crystal  space group  case  method  remark  ionization energy [eV]
rock-salt lithium hydride(001)  -  22.1 Å film  PBE0@PBE  -  5.1
Ga3 S1 Te2  -  sheet  PBE+D3  -  5.5
MgHf2N3I  P4/mmm  (110) surface, 9.0 Å film  DFT-PBE  -  4.7
ordered W₀.₅Mo₀.₅S₀.₅Se₁.₅  Cm  sheet, 1 layer  DFT-PBE  doubtful  5.4
As1 P1 Sn1 Zn1(010)  Cc  8.1 Å film  DFT-PBEsol  -  5.0
Mo1 S1 Se1  -  sheet  revPBE  doubtful  5.9
potassium aluminum telluride KAlTe₂  I4/mcm  (101) surface, 10.7 Å film  DFT-PBEsol  -  4.8
orthorhombic zinc silicon nitride(100)  -  5.2 Å film  HSE06@PBE  -  6.4
BiAsN2F2  C2/c  sheet, 2 layers  HSE06@PBE  -  6.7
InGaAsSb  R3m  (11-20) surface, 6.6 Å film  DFT-r2SCAN  -  5.0
ordered In₀.₅Al₀.₅P₀.₅As₀.₅(112̄0)  R3m  10.1 Å film  PBE+rVV10L  -  5.2
nickel niobium oxide NiNbO₄  P2/c  (001) surface, 9.9 Å film  r2SCAN+rVV10  -  7.6